formula; symmetry; functional; result
Ca2YPt4Ga3 intermetallic; P-4m2; DFT (r2SCAN); "ε2^inter(3 eV) 8.5; ε2^inter(5 eV) 6.9"
FeNi2PdPt; P21/m; DFT (r2SCAN); "iron 3d density of states at the Fermi energy per eV per iron atom 0.54; nickel 3d density of states at the Fermi energy per eV per nickel atom 1.02; palladium 4d density of states at the Fermi energy per eV per palladium atom 0.56; platinum 5d density of states at the Fermi energy per eV per platinum atom 0.53"